First-principles data

- Zr2Al2O7 glass, one He atom, guest in the most stable position of one cell, its centre 2.29 Å from the nearest atom of the empty glass, nearest guest–host pair He–O at 2.38 Å: r²SCAN+rVV10 (remark: not checked against measurements; a learned potential made the glass) gas insertion energy E_ins (w.r.t. the free gas, negative for binding) 0.21 eV, zero-point vibrational energy (ZPVE) correction to the solution energy 0.05 eV
- CH3CHCH/TiN(100) with mixed N/Ti termination: RPBE//rev-vdW-DF2 (remark: the same calculation in rev-vdW-DF2 missed its lab check) E_f (vs. CH4(g), H2(g)) 3.94 eV
- hcp Ru (11-21)[1-100] symmetrical tilt grain boundary containing Si, GB solute coverage = 1.19 atoms nm⁻²: DFT-r2SCAN (remark: this method missed its lab check) E_seg at the most stable site (reference: most stable site in bulk Ru, negative = bound) -0.76 eV
- amorphous silicon oxycarbide with 9% C and without H, containing one interstitial Ru atom, ground-state site in each structural model, averaged over models: PBEsol on r²SCAN geometries (remark: not checked against measurements; the glass is a bond-switching model; this method may prefer other sites; inside a band) (+3/+2) charge transition level above the VBM -0.23 eV
- HCl-mediated Ge–O bond scission in the GeO2 model cluster GeCl2(OH)-OGeH3 in water, 3 more waters included explicitly, 1 mol dm⁻³ etchant with its components already associated, proceeds associatively: PBE0-D3(BJ)/SMD//B3LYP-D4 (remark: this method missed its lab check; the change with temperature is unreliable) base-10 logarithm of the per-bond Eyring rate in s⁻¹ at 80 °C and a pre-associated etchant concentration of 1 mol L⁻¹ 4.9
- a-In-Zn-O (cation ratio In:Zn = 1:2), Zn atom (neighbours O at 1.95, 1.99, 2.06 and 2.09 Å; nearest metal Zn at 2.89 Å), defect-free, melt-quenched sample 1: LAK ΔSCF on r²SCAN geometries (remark: not checked against measurements; a learned potential made the glass) Zn 2p BE shift vs. mean Zn BE of the defect-free film 0.36 eV
- an isolated pair of neutral K and W atoms, lowest electronic state found, head-on collision, by centre-of-mass energy: scalar-relativistic ωB97M-V (remark: not checked against measurements) minimum approach distance at an energy of 300 eV 0.842 Å, minimum approach distance at an energy of 1000 eV 0.606 Å, minimum approach distance at an energy of 3000 eV 0.4298 Å
- alpha-quartz SiO2, Ga replacing Si next to an interstitial H atom, charge -1, spin 1/2, about C1 symmetry, nucleus: Ga with 3 O at 1.82 to 1.93 Å, part of the defect and with the most spin: DD-PBE0 on HSE06 geometries (remark: this charge is never the stable one) nuclear quadrupole coupling constant (NQCC) of gallium-69 20.7 MHz, N↑ − N↓ in the atom's Voronoi cell 0.575 electrons
- amorphous Al2O3 with 7.2 OH per nm², reaction O-H* + Si(nBu)(OH)3 → O-Si(nBu)(OH)2* + H2O (Si(nBu)(OH)3 = butyltrihydroxysilane), 1.11 nm² cell: r²SCAN+rVV10 (remark: one patch of a glass that a learned potential made; the saddle covers only part of the step; the slab has a lower form) TS imaginary frequency (lower bound) 308 cm⁻¹
- GaP, Si replacing P, μi = μi(pure element) for every species: DFT-HSE06 (remark: not checked against measurements) formation energy for EF in the middle of the band gap 1.53 eV, most stable charge state with the Fermi level at midgap -1 e, formation energy at the VBM for charge state 0 2.34 eV, formation energy at the VBM for charge state -1 2.66 eV
- bare GaAs (001) slab with a c(4×4)β surface reconstruction, reaction PH2C(CH3)3(g) → PHC(CH3)3* + H* (dissociative adsorption) at the two atoms of one dimer (bare As and bare As), dimer at the centre of its block, simulation cell of 1.28 nm²: transition-state theory on r²SCAN+rVV10 (remark: this method missed its lab check on barriers) log10 of the rate constant in s⁻¹ from the adsorbed state at 400 °C -1.1, log10 of the rate constant in s⁻¹ from the adsorbed state at 550 °C 1.4, log10 of the rate constant in s⁻¹ from the adsorbed state at 700 °C 3.2
- InGaZnO4 in the amorphous phase, Ga atom (bonded to 5 O; 3.49 Å from the defect) at interstitial H (charge -1; as H on metal; nearest metals Zn at 1.7 Å, Zn at 1.8 Å, Ga at 3.0 Å, Ga at 3.0 Å and Zn at 3.2 Å): DFT-r2SCAN (remark: such values missed their lab check; a learned potential made the glass; usually not the lowest form at this charge) NQCC C_Q for Ga-71 12.6 MHz, quadrupolar asymmetry parameter ηQ 0.73
- monoclinic HfO2 (space group P21/c), Mo on Hf's site, charge -3, spin 1/2, about C1 symmetry, nucleus: Hf with 7 O at 2.04 to 2.26 Å, 3.82 Å from the atom with the most spin: DD-PBE0 on HSE06 geometries (remark: hardly checked against measurements for such a metal; this charge is never the stable one; the isotropic part lacks core polarization) ¹⁷⁷Hf Fermi contact hyperfine interaction 8.50 MHz, b(¹⁷⁷Hf) in A∥ = a + 2b 0.44 MHz
- reaction Mo(CH2CHCH2)Cp(CO)2* → Mo(CH2CCH2)Cp(CO)2* + H* on Mo(321): optB88-vdW//rev-vdW-DF2 (remark: this method puts whole depositions too far uphill) reaction energy with each species adsorbed separately -0.59 eV
- second transition state in the aqueous cleavage of the Si-O bond of SiH(OH)2-OSiH3 (a cluster model of hydrogen silsesquioxane) by OH⁻, 3 further explicit waters, etchant at 1 mol/L, associative path; at this point: Si-O breaks: ωB97M-V/SMD//B3LYP-D4 Wiberg bond index of the Si–O bond to the leaving group 0.24, net atomic charge of the silicon centre from intrinsic atomic orbitals 1.65 e, IAO partial charge of the leaving oxygen atom -1.03 e
- Si(111), with one H on each top Si atom, then modified (added H: 1.7 per nm²), recoil ejection of SiH from the surface, kick along the outward normal to the group SiH as a whole, which has 3 Si-Si bonds to the surface and whose Si lies 1.50 Å below the highest atom, 1.15 nm² cell at 0 K: PBEsol on r²SCAN geometries (remark: the same calculation in r2SCAN missed its lab check on differences between elements' cohesive energies) frozen-geometry removal energy E_rem of neutral SiH 7.14 eV